When the Hf2ZrAlN (130) surface (space group No. 63) is calculated with DFT-r2SCAN, the E_surf is 1.92 J/m2.

We ran DFT-r2SCAN on the (001) surface of Y2Ta3Ge4 (space group P21/c) and found that its E_surf is 1.92 J/m2.

We ran r²SCAN+rVV10 on the Ta3MoS8 (0001) surface (space group No. 194) and found that its E_surf is 0.20 J/m2.

We ran r²SCAN+rVV10 on the ordered Sn0.8Ge0.2Te0.8Se0.2 (10-14) surface (space group No. 160) and found that its E_surf is 0.40 J/m2.

When the SrPt3Cu2 (20-21) surface (space group No. 191) is calculated with DFT-r2SCAN, the E_surf is 1.53 J/m2.

We ran DFT-r2SCAN on the Sr2CaAlO4F (211) surface (space group No. 46) and found that its E_surf is 1.13 J/m2.

When the B8 AlP (11-24) surface is calculated with DFT-r2SCAN, the E_surf is 0.73 J/m2.

When the (11-1) surface of Mg2Cd2Te3Se (space group C2) is calculated with r²SCAN+rVV10, the E_surf is 0.44 J/m2.

When the (10-10) surface of Rb3Bi2I6Cl3 (space group P-3m1) is calculated with r²SCAN+rVV10 (remark: perhaps lowered by a distortion), the E_surf is 0.14 J/m2.

We ran r²SCAN+rVV10 on the RbCeTe2 (10-14) surface (space group No. 166) and found that its E_surf is 0.38 J/m2.

We ran r²SCAN+rVV10 on the BiSb15Br48 (11-1) surface (space group No. 8) and found that its E_surf is 0.17 J/m2.

When the Ta4Os (100) surface (space group No. 87) is calculated with DFT-r2SCAN, the E_surf is 3.14 J/m2.

When the (110) surface of Cd2UO5 (space group C2/c) is calculated with DFT-r2SCAN, the E_surf is 0.81 J/m2.

When the (112) surface of SrPd2Zn2 (space group I4/mmm) is calculated with DFT-r2SCAN, the E_surf is 0.97 J/m2.

We ran DFT-r2SCAN on the (120) surface of Ag5In2 (space group Cccm) and found that its E_surf is 0.80 J/m2.

When the (11-21) surface of Ti2MnFe3 (space group P63/mmc) is calculated with DFT-r2SCAN, the E_surf is 2.51 J/m2.

We ran r²SCAN+rVV10 on the monoclinic Li2ZrO3 (11-1) surface (space group No. 15) and found that its E_surf is 1.31 J/m2.

We ran DFT-PBEsol on the LaNi3Cu2 (21-31) surface (space group No. 191) (no spin) and found that its E_surf is 1.84 J/m2.

When the (001) surface of Ca3Cu4Sn4 (space group Immm) is calculated with DFT-r2SCAN, the E_surf is 0.83 J/m2.

When the ordered Ga0.2Al0.8Sb (10-11) surface (space group No. 160) is calculated with DFT-r2SCAN (remark: may be polar), the E_surf is 0.80 J/m2.

When the Hg8Cd3RuTe12 (100) surface (space group No. 1) is calculated with r²SCAN+rVV10, the E_surf is 0.35 J/m2.

We ran r²SCAN+rVV10 on the Sb(N3)3 (20-25) surface (space group No. 148) and found that its E_surf is 0.20 J/m2.

We ran r²SCAN+rVV10 on the YCu2Ga3 (11-21) surface (space group No. 191) and found that its E_surf is 1.32 J/m2.

When the HfMoTc (121) surface (space group No. 74) is calculated with DFT-r2SCAN, the E_surf is 2.77 J/m2.

We ran DFT-r2SCAN on the Fe4RhGa2 (10-17) surface (space group No. 166) and found that its E_surf is 1.87 J/m2.

We ran DFT-r2SCAN on the CuPO3 (0001) surface (space group No. 148) (remark: perhaps lowered by a distortion) and found that its E_surf is 0.31 J/m2.

When the Ti4Nb3Mo2 (010) surface (space group No. 2) is calculated with DFT-PBEsol, the E_surf is 2.23 J/m2.

When the BiSc7In8Se16 (12-1) surface (space group No. 12) is calculated with DFT-r2SCAN, the E_surf is 0.34 J/m2.

When the (001) surface of Pb23CdO24 (space group Amm2) is calculated with r²SCAN+rVV10, the E_surf is 0.20 J/m2.

We ran DFT-r2SCAN on the NbAs (110) surface (space group No. 109) and found that its E_surf is 1.98 J/m2.

We ran DFT-r2SCAN on the TiRhGe (101) surface (space group No. 62) and found that its E_surf is 1.82 J/m2.

We ran DFT-r2SCAN on the Y4GaGe3 (111) surface (space group No. 25) and found that its E_surf is 1.08 J/m2.